Computed values

CuC₄N₂H₄Cl₂, neutral v_Cl in a sheet, supercell size: 26 atoms
functional: PBEsol+SOC
remark: doubtful
valence band maximum below the vacuum level: 4.13 eV